Computed values

| compound | symmetry | method | formation enthalpy [eV per atom] |
|---|---|---|---|
| hexagonal RbNbSe₂ | P6₃/mmc | r2SCAN+rVV10 | -1.16 |